A neutral S monovacancy (site 2 of 4) in CdHgSSe (No. 8) (supercell of 32 atoms) was studied in M05, where its calculated max. energy gap near EF equals 2.449 eV and its calculated energy gap between occupied and unoccupied states equals 2.449 eV.